| crystal | space group | system | functional | remark | result | experiment |
|---|---|---|---|---|---|---|
| Ni2GeSi | Pmc2_1 | - | GGA-PBE | - | density 6.972 g/cm³; mean distance to the nearest neighbour 2.319 Å; lattice constant a 3.415 Å; lattice constant b 5.747 Å; lattice constant c 5.294 Å; mean distance from the Ni site to its 10 nearest neighbours 2.541 Å | - |
| RuCoIrSi6 | I4mm | - | PET-OMat-S (machine-learned potential) | - | bulk modulus 162 GPa | - |
| zirconium titanate | I-4m2 | -2% biaxial strain in the (001) plane | rigid-ion Morse (force field) | - | energy relative to the unstrained cell 13.52 meV/atom; mean in-plane stress, positive in tension -8.459 GPa | - |
| HfTaW2Mo2 | Imm2 | - | PET-MAD-S 1.6 (machine-learned potential) | - | shear modulus (Hill average) 78.10 GPa; Young's modulus (Hill average) 207.1 GPa | - |
| Ta4Ru2C3N3 | P-62m | +3% biaxial strain in the (10-10) plane | GGA-PBE | - | energy relative to the unstrained cell 37.26 meV/atom; mean in-plane stress, positive in tension 17.33 GPa | - |
| Sc2MgHfO6 | R-3 | at 3 GPa | HSE | - | calculated smallest direct gap 6.395 eV | - |
| Zr5C2N3 | C2/m | - | r²SCAN | - | volume 12.5 Å³ per atom | - |
| Nb3Co3Ge2Si | P-62m | - | DFT-LDA | - | calculated band gap 0.00 eV | - |
| Al2NP | P-3m1 | - | GGA-PBEsol | - | formation energy -0.38 eV per atom | - |
| molybdenum disulphide | - | free-standing 2D crystal, -1% uniaxial strain along a shortest lattice vector | GGA-PBE | - | lowest optical phonon at the zone centre (negative if imaginary) 276.6 cm⁻¹ | - |
| CaCdPF | P4/nmm | - | PET-MAD-S 1.6 (machine-learned potential) | - | volume 18.5 Å³ per atom | - |
| MgZnTi2O6 | C2/c | - | rigid-ion Morse (force field) | doubtful: it relaxed to a cell whose proportions differ from the given one's by over 8% | lowest optical phonon at the zone centre (negative if imaginary) 74.77 cm⁻¹ | - |
| aluminum | - | - | GGA-PBE | - | density of states within about 0.2 eV of the Fermi level 0.413 states/eV per atom; mean Fermi velocity 14.57 10⁵ m/s; shear modulus (Hill average) 29.88 GPa; Young's modulus (Hill average) 79.45 GPa; elastic constant C11 111.8 GPa; elastic constant C12 60.68 GPa | shear modulus 27 GPa (99.5% pure), Young's modulus 70 GPa (bulk), C11 108.2 GPa (fcc), C12 62.6 GPa (single crystal, 293 K, ultrasonic) |
| SnSi7 | R3 | at 3 GPa | PET-OMat-S (machine-learned potential) | - | lowest optical phonon at the zone centre (negative if imaginary) 72.91 cm⁻¹ | - |
| LaBiAl2O6 | Imm2 | - | GGA-PBE | - | calculated band gap 2.92 eV | - |
| ReRu | Pm-3m | - | MACE-MPA-0 (machine-learned potential) | - | energy relative to the P3m1 structure 593.3 meV/atom | - |
| CuGaSTe | R3m | +2% uniaxial strain along [0001] | PBEsol+D3(BJ) | - | volume 22.2 Å³ per atom | - |
| Tl3Al3P3SbAs2 | P31m | at 2 GPa | B3LYP | - | calculated smallest direct gap 1.193 eV | - |
| Cr4AlSnC2 | P-6m2 | -2.4% biaxial strain in the (0001) plane | GGA-PBEsol | - | calculated band gap 0.00 eV | - |
| Mo6GaAl | Pm-3 | - | GGA-PBEsol | - | formation energy -0.22 eV per atom | - |
| CoNi3Si8 | Pm-3m | +1% biaxial strain in the (001) plane | revPBE | doubtful | density of states within about 0.4 eV of the Fermi level 0.188 states/eV per atom | - |
| 8H-silicon carbide | P6_3mc | -0.75% biaxial strain in the (0001) plane | PBE+D3(BJ) | - | hole mass (harmonic mean over directions) 0.735 m_e | unstrained SiC (α, P63mc): hole mass 1 m_e (weighted average) |
| SnF2 | P41212 | +1.6% uniaxial strain along [100], other dimensions held | PET-OMat-S (machine-learned potential) | without LO-TO splitting | highest zone-center phonon frequency 407 cm⁻¹ | - |
| Sc2InGaO6 | R3 | +1% biaxial strain in the (11-20) plane | GGA-PBEsol | - | mean electron effective mass 0.46 electron masses | - |